Calculations on Al3 As1 Ga1 Sb3 (Amm2) with PBEsol yield an average volume per atom of 27.6 Å3/atom.
With PBEsol, we obtain for Ni1 Pt1 Si2 (P4mm) an average volume per atom of 12.9 Å3/atom.
Calculations on In4PAs3 (Pmm2) with PET-OMAD-S (machine-learned potential) yield an average volume per atom of 27.5 Å3/atom.
With MACE-MPA-0 (machine-learned potential), we obtain for Al3 Ga1 In4 O12 (R3) an average volume per atom of 10.8 Å3/atom.
Calculations on F2 H1 Na3 (C2/m) with LDA yield an average volume per atom of 11.6 Å3/atom.
With PBEsol, we obtain for Ge1 La1 Pt2 Si1 (Pmm2) an average volume per atom of 18.5 Å3/atom.
Calculations on Ge2 Se1 Te1 (Cm) with PET-OMat-S (machine-learned potential) yield an average volume per atom of 26.2 Å3/atom.
Calculations on P1 Sb1 Sr1 (P4/nmm) with PBEsol yield an average volume per atom of 28.2 Å3/atom.